Relaxed structures from a DFT study of Ga on Si's site next to P on Si's site in SiC (P63mc)

They can include metastable forms and reference structures, such as a clean host or a free molecule. Learned potentials proposed many of the starting structures, and made any amorphous part.

A periodic cell (C80GaPSi78), relaxed in HSE06:
160
Lattice="-6.1455 10.6444 0 7.6819 -2.6611 -10.0561 -12.2911 -5.3222 0" pbc="T T T"
Si -4.6 2.667 -10.042
Si -1.543 2.665 -10.043
Si -3.074 5.314 -10.044
C -6.147 -5.322 -8.18
C -3.077 -5.323 -8.165
C -7.679 -2.664 -8.163
C -4.612 -2.662 -8.165
C -1.538 -2.661 -8.171
C 1.535 -2.66 -8.171
C 4.608 -2.658 -8.167
C -9.218 0.001 -8.169
C -6.148 0.002 -8.18
C -3.074 0.003 -8.179
C 0.001 0.001 -8.169
C 3.073 0 -8.168
C -10.757 2.666 -8.163
C -7.682 2.66 -8.179
C -4.62 2.656 -8.157
C -1.528 2.657 -8.154
C 1.538 2.661 -8.168
C -6.145 5.321 -8.18
C -3.073 5.334 -8.154
C -0.001 5.323 -8.17
Si -4.619 -6.203 -7.55
Si -6.145 -3.557 -7.55
Si -4.611 -0.88 -7.551
Si 4.611 -0.885 -7.562
Si -7.678 4.432 -7.55
Si -0.002 -3.55 -7.545
Si -3.072 -3.546 -7.537
Si -7.68 -0.885 -7.545
Si -1.539 -0.885 -7.544
Si 1.533 -0.889 -7.545
Si -9.217 1.777 -7.545
Si -6.149 1.774 -7.538
Si -3.074 1.776 -7.541
Si 0.001 1.773 -7.535
Si 3.07 1.776 -7.542
Si -4.61 4.435 -7.541
Si -1.539 4.435 -7.539
Si 1.535 4.436 -7.542
Si -3.076 7.1 -7.538
Si -0.003 7.094 -7.542
C -7.676 -0.895 -5.652
C -4.618 -0.887 -5.669
C -1.536 -0.886 -5.652
C 1.546 -0.888 -5.652
C -9.224 1.785 -5.652
C -7.689 4.429 -5.669
C -6.147 7.096 -5.652
C -7.639 -6.182 -5.649
C -6.148 -3.614 -5.628
C -9.221 -3.547 -5.649
C -3.074 -3.547 -5.649
C -10.755 -0.886 -5.65
C -12.293 1.773 -5.649
C -6.151 1.773 -5.65
C -3.076 1.773 -5.649
C 0.002 1.773 -5.644
C -4.612 4.439 -5.65
C -1.537 4.437 -5.647
C -10.815 4.468 -5.628
C -3.07 7.111 -5.647
Si -9.227 -5.311 -5.02
P -6.163 -5.331 -5.021
Si -7.693 -2.664 -5.016
Si -1.536 -2.66 -5.023
Si -4.595 -2.649 -5.011
Si -9.219 0.001 -5.027
Si -6.144 0.003 -5.024
Si -3.075 -0.001 -5.028
Si 0 0 -5.026
Si -13.822 2.651 -5.018
Si -10.765 2.655 -5.016
Si -7.681 2.663 -5.024
Si -4.611 2.662 -5.029
Si -1.538 2.66 -5.027
Si 1.532 2.664 -5.024
Si -9.203 5.33 -5.011
Si -6.149 5.321 -5.027
Si -3.073 5.325 -5.027
Si -0.001 5.318 -5.025
Si -4.613 7.983 -5.025
C -4.609 -2.558 -3.176
C -12.379 5.272 -3.249
C -9.129 5.271 -3.176
C -9.238 -5.323 -3.144
C -10.755 -2.661 -3.141
C -7.681 -2.66 -3.141
C -12.288 0.001 -3.141
C -9.218 0 -3.142
C -6.153 0.012 -3.142
C -3.065 0.016 -3.143
C -0.005 -0.001 -3.141
C -13.837 2.645 -3.142
C -7.675 2.649 -3.142
C -10.753 2.663 -3.141
C -4.608 2.661 -3.143
C -1.533 2.666 -3.141
C -6.127 5.321 -3.142
C -3.069 5.319 -3.142
C -7.684 7.982 -3.14
C -4.614 7.981 -3.141
Si -10.766 -4.435 -2.512
Si -7.698 -4.44 -2.532
Si -12.289 -1.772 -2.513
Si -9.218 -1.774 -2.511
Si -6.133 -1.76 -2.52
Si -3.079 -1.761 -2.519
Si -13.829 0.877 -2.512
Si -10.752 0.888 -2.511
Si -7.678 0.889 -2.513
Si -4.609 0.888 -2.516
Si -1.537 0.892 -2.516
Si -15.371 3.544 -2.515
Si -12.302 3.537 -2.532
Si -6.143 3.547 -2.515
Si -3.073 3.547 -2.516
Si -9.199 3.552 -2.519
Ga -10.743 6.216 -2.511
Si -7.674 6.197 -2.519
Si -4.603 6.206 -2.513
Si -6.152 8.867 -2.511
C -10.755 -4.435 -0.621
C -12.29 -1.773 -0.622
C -9.218 -1.775 -0.621
C -6.142 -1.773 -0.625
C -13.826 0.887 -0.621
C -10.755 0.888 -0.621
C -7.682 0.887 -0.621
C -4.609 0.888 -0.622
C -1.536 0.887 -0.622
C -15.366 3.547 -0.627
C -6.144 3.548 -0.621
C -3.073 3.549 -0.623
C -12.292 3.559 -0.639
C -9.215 3.551 -0.624
C -13.819 6.202 -0.64
C -7.682 6.208 -0.622
C -4.607 6.208 -0.619
C -9.22 8.871 -0.622
C -6.146 8.871 -0.618
C -10.758 6.207 -0.518
Si -10.755 -2.662 0
Si -7.675 -2.663 -0.012
Si -12.291 0.001 0
Si -9.217 0.001 -0.001
Si -6.146 -0.003 -0.003
Si -3.075 -0.004 -0.004
Si -0.001 0 0
Si -13.826 2.667 -0.009
Si -10.752 2.669 -0.011
Si -7.684 2.663 -0.002
Si -4.611 2.66 -0.004
Si -1.536 2.661 -0.012
Si -15.359 5.32 -0.009
Si -6.149 5.323 -0.001
Si -3.072 5.322 0
Si -7.687 7.981 -0.004
Si -4.61 7.983 -0.001

A periodic cell (C80GaPSi78), relaxed in DD-r2SCAN (15.1% exact exchange):
160
Lattice="-6.1389 10.6328 0 7.6736 -2.6582 -10.0475 -12.2777 -5.3164 0" pbc="T T T"
Si -4.594 2.664 -10.034
Si -1.543 2.662 -10.035
Si -3.071 5.307 -10.035
C -6.141 -5.316 -8.172
C -3.074 -5.318 -8.158
C -7.671 -2.661 -8.156
C -4.608 -2.66 -8.157
C -1.537 -2.659 -8.164
C 1.533 -2.658 -8.164
C 4.603 -2.656 -8.16
C -9.208 0.001 -8.162
C -6.141 0.002 -8.172
C -3.071 0.003 -8.171
C 0.001 0 -8.162
C 3.07 0 -8.161
C -10.746 2.662 -8.157
C -7.674 2.657 -8.172
C 1.535 2.658 -8.161
C -6.139 5.314 -8.172
C -0.001 5.317 -8.163
C -4.615 2.653 -8.15
C -1.527 2.654 -8.147
C -3.07 5.327 -8.147
Si 4.606 -0.884 -7.555
Si -4.614 -6.197 -7.544
Si -6.139 -3.554 -7.544
Si -3.069 -3.543 -7.53
Si -0.002 -3.547 -7.538
Si -7.672 -0.885 -7.538
Si -4.606 -0.88 -7.543
Si -1.537 -0.885 -7.537
Si 1.532 -0.888 -7.538
Si -9.208 1.775 -7.538
Si -6.142 1.772 -7.532
Si -3.071 1.774 -7.534
Si 0 1.771 -7.528
Si 3.066 1.773 -7.535
Si -7.671 4.426 -7.543
Si -4.605 4.43 -7.534
Si -1.538 4.429 -7.532
Si 1.532 4.43 -7.535
Si -3.073 7.091 -7.531
Si -0.003 7.086 -7.535
C -4.613 -0.887 -5.663
C -7.681 4.424 -5.663
C -7.632 -6.176 -5.644
C -6.142 -3.609 -5.623
C -9.211 -3.543 -5.644
C -3.071 -3.544 -5.643
C -10.744 -0.885 -5.644
C -7.668 -0.894 -5.647
C -1.535 -0.886 -5.647
C 1.543 -0.888 -5.647
C -12.28 1.771 -5.644
C -9.214 1.783 -5.647
C -6.145 1.771 -5.645
C -3.073 1.771 -5.644
C 0.001 1.771 -5.639
C -4.607 4.434 -5.645
C -1.536 4.431 -5.641
C -10.802 4.462 -5.623
C -6.14 7.088 -5.647
C -3.067 7.102 -5.642
Si -9.218 -5.305 -5.015
P -6.156 -5.325 -5.014
Si -7.686 -2.662 -5.011
Si -1.534 -2.657 -5.018
Si -4.59 -2.647 -5.005
Si -9.209 0 -5.022
Si -6.137 0.002 -5.02
Si -3.072 -0.001 -5.023
Si 0 0 -5.021
Si -13.808 2.647 -5.013
Si -10.753 2.65 -5.011
Si -7.672 2.66 -5.019
Si -4.606 2.659 -5.024
Si -1.537 2.657 -5.022
Si 1.53 2.66 -5.019
Si -9.192 5.324 -5.005
Si -6.142 5.315 -5.022
Si -3.07 5.319 -5.022
Si -0.001 5.312 -5.02
Si -4.608 7.974 -5.02
C -4.604 -2.558 -3.173
C -12.364 5.267 -3.243
C -9.121 5.266 -3.173
C -9.228 -5.318 -3.141
C -10.743 -2.658 -3.138
C -7.673 -2.658 -3.139
C -12.275 0.001 -3.138
C -9.208 0 -3.14
C -6.146 0.011 -3.139
C -3.062 0.015 -3.14
C -0.005 -0.002 -3.138
C -13.823 2.642 -3.139
C -7.667 2.646 -3.139
C -10.742 2.66 -3.139
C -4.603 2.658 -3.14
C -1.531 2.663 -3.138
C -6.121 5.315 -3.139
C -3.066 5.313 -3.139
C -7.676 7.973 -3.137
C -4.609 7.972 -3.138
Si -10.754 -4.431 -2.51
Si -7.689 -4.435 -2.529
Si -12.276 -1.77 -2.511
Si -9.208 -1.772 -2.509
Si -6.126 -1.759 -2.517
Si -3.077 -1.76 -2.517
Si -13.814 0.876 -2.509
Si -10.741 0.886 -2.509
Si -7.67 0.887 -2.511
Si -4.604 0.887 -2.513
Si -1.536 0.891 -2.513
Si -15.355 3.54 -2.512
Si -12.289 3.533 -2.529
Si -9.19 3.549 -2.516
Si -6.137 3.543 -2.512
Si -3.07 3.543 -2.513
Ga -10.731 6.209 -2.508
Si -7.667 6.19 -2.516
Si -4.599 6.198 -2.51
Si -6.146 8.857 -2.509
C -10.743 -4.431 -0.62
C -12.277 -1.772 -0.621
C -9.209 -1.774 -0.62
C -6.136 -1.772 -0.624
C -13.812 0.886 -0.62
C -10.743 0.886 -0.62
C -7.674 0.886 -0.62
C -4.604 0.886 -0.621
C -1.534 0.886 -0.621
C -15.349 3.543 -0.626
C -9.205 3.546 -0.623
C -6.138 3.544 -0.62
C -3.07 3.544 -0.622
C -12.279 3.555 -0.638
C -13.804 6.195 -0.638
C -7.674 6.2 -0.621
C -4.602 6.201 -0.618
C -9.21 8.861 -0.621
C -6.139 8.861 -0.617
C -10.746 6.2 -0.519
Si -10.743 -2.659 0.001
Si -7.667 -2.661 -0.011
Si -12.278 0 0.001
Si -9.208 0 0
Si -6.139 -0.004 -0.002
Si -3.072 -0.004 -0.004
Si -0.001 0 0
Si -13.812 2.663 -0.008
Si -10.741 2.666 -0.01
Si -7.676 2.66 -0.001
Si -4.606 2.657 -0.003
Si -1.535 2.658 -0.011
Si -15.343 5.314 -0.008
Si -6.143 5.316 -0.001
Si -3.069 5.316 0.001
Si -7.679 7.971 -0.004
Si -4.606 7.974 0

A periodic cell (C80GaPSi78), relaxed in r2SCAN:
160
Lattice="-6.1557 10.662 0 7.6947 -2.6655 -10.0772 -12.3115 -5.331 0" pbc="T T T"
Si -4.617 -2.665 -10.076
Si -4.607 2.671 -10.064
Si -1.547 2.669 -10.064
Si -3.079 5.322 -10.065
C -6.158 -5.331 -8.197
C -3.082 -5.332 -8.182
C -7.692 -2.668 -8.181
C -4.62 -2.667 -8.182
C -1.541 -2.666 -8.188
C 1.538 -2.665 -8.188
C 4.616 -2.663 -8.185
C -9.234 0.001 -8.186
C -6.158 0.002 -8.196
C -3.08 0.003 -8.196
C 0.001 0 -8.186
C 3.078 0 -8.185
C -10.775 2.67 -8.181
C -7.695 2.664 -8.196
C -4.627 2.66 -8.174
C -1.531 2.661 -8.172
C 1.54 2.665 -8.186
C -6.156 5.329 -8.196
C -3.078 5.342 -8.172
C -0.001 5.331 -8.187
Si -4.627 -6.214 -7.566
Si -6.156 -3.564 -7.566
Si -3.077 -3.553 -7.552
Si -0.002 -3.556 -7.56
Si -7.693 -0.887 -7.56
Si -4.619 -0.882 -7.565
Si -1.542 -0.887 -7.56
Si 1.536 -0.891 -7.56
Si 4.619 -0.886 -7.578
Si -9.233 1.78 -7.56
Si -6.159 1.776 -7.554
Si -3.08 1.779 -7.556
Si 0 1.776 -7.55
Si 3.074 1.778 -7.557
Si -7.692 4.439 -7.565
Si -4.617 4.442 -7.556
Si -1.542 4.442 -7.554
Si 1.537 4.443 -7.558
Si -3.081 7.111 -7.553
Si -0.003 7.105 -7.558
C -7.654 -6.194 -5.661
C -9.237 -3.553 -5.661
C -3.079 -3.553 -5.66
C -10.773 -0.888 -5.661
C -7.689 -0.896 -5.664
C -4.626 -0.889 -5.68
C -1.539 -0.888 -5.664
C 1.547 -0.89 -5.664
C -12.314 1.775 -5.661
C -9.24 1.788 -5.664
C -6.162 1.776 -5.661
C -3.081 1.776 -5.661
C 0.001 1.776 -5.656
C -7.702 4.437 -5.68
C -4.619 4.446 -5.661
C -1.54 4.443 -5.658
C -6.157 7.107 -5.664
C -3.076 7.122 -5.659
C -6.159 -3.617 -5.64
C -10.83 4.473 -5.64
Si -9.243 -5.32 -5.03
P -6.173 -5.34 -5.028
Si -7.707 -2.669 -5.025
Si -4.602 -2.654 -5.019
Si -1.539 -2.665 -5.033
Si -9.235 0 -5.036
Si -6.154 0.002 -5.034
Si -3.081 -0.001 -5.037
Si 0 0 -5.035
Si -13.846 2.654 -5.028
Si -10.783 2.657 -5.025
Si -7.693 2.667 -5.034
Si -4.619 2.666 -5.038
Si -1.541 2.664 -5.036
Si 1.534 2.668 -5.034
Si -9.217 5.339 -5.019
Si -6.159 5.33 -5.036
Si -3.078 5.333 -5.036
Si -0.001 5.327 -5.035
Si -4.62 7.996 -5.034
C -12.398 5.281 -3.252
C -9.254 -5.332 -3.15
C -4.617 -2.565 -3.182
C -9.146 5.281 -3.182
C -10.773 -2.665 -3.147
C -7.694 -2.665 -3.148
C -12.309 0.001 -3.148
C -9.233 0 -3.149
C -6.163 0.011 -3.149
C -3.071 0.015 -3.15
C -0.006 -0.002 -3.148
C -13.861 2.65 -3.149
C -10.771 2.667 -3.148
C -7.688 2.653 -3.148
C -4.616 2.665 -3.15
C -1.536 2.67 -3.147
C -6.138 5.33 -3.149
C -3.075 5.328 -3.148
C -7.698 7.995 -3.147
C -4.622 7.994 -3.148
Si -10.784 -4.443 -2.517
Si -7.71 -4.447 -2.536
Si -12.31 -1.775 -2.518
Si -9.233 -1.777 -2.516
Si -6.143 -1.764 -2.524
Si -3.085 -1.765 -2.524
Si -13.852 0.878 -2.517
Si -10.771 0.889 -2.516
Si -7.691 0.89 -2.518
Si -4.617 0.889 -2.521
Si -1.54 0.893 -2.521
Si -15.397 3.549 -2.52
Si -12.322 3.543 -2.536
Si -9.215 3.558 -2.524
Si -6.154 3.553 -2.52
Si -3.078 3.552 -2.521
Ga -10.76 6.226 -2.515
Si -7.688 6.207 -2.524
Si -4.612 6.215 -2.518
Si -6.163 8.882 -2.516
C -10.773 -4.443 -0.622
C -12.31 -1.776 -0.623
C -9.234 -1.778 -0.622
C -6.152 -1.777 -0.626
C -13.849 0.888 -0.622
C -10.773 0.889 -0.622
C -7.695 0.888 -0.622
C -4.617 0.889 -0.623
C -1.539 0.888 -0.623
C -15.391 3.552 -0.628
C -12.312 3.564 -0.64
C -9.23 3.556 -0.626
C -6.155 3.553 -0.622
C -3.078 3.554 -0.624
C -13.842 6.213 -0.64
C -7.695 6.218 -0.623
C -4.615 6.218 -0.62
C -9.236 8.885 -0.623
C -6.156 8.885 -0.619
C -10.776 6.217 -0.521
Si -10.773 -2.666 0.001
Si -7.688 -2.668 -0.01
Si -9.233 0 0
Si -6.156 -0.004 -0.002
Si -3.08 -0.004 -0.003
Si -0.001 0 0
Si -13.849 2.671 -0.008
Si -10.77 2.673 -0.01
Si -7.697 2.667 -0.001
Si -4.619 2.664 -0.003
Si -1.539 2.665 -0.011
Si -15.385 5.329 -0.008
Si -6.16 5.331 0
Si -3.077 5.331 0.001
Si -7.7 7.993 -0.004
Si -4.618 7.996 0
